Computed values

1. Ga₂AlP₃ (space group P3m1), neutral Gaᵢ center, 36-atom cell, chemical potentials of the pure elements: MACE-MPA-0 (machine-learned potential) ΔEf 1.98 eV
2. Sc₂CSe (space group R3m), neutral V(Sc) center (7-fold site), 28-atom cell, chemical potentials of the pure elements: r2SCAN (remark: doubtful: it includes the strain energy of another functional's geometry) ΔEf 5.38 eV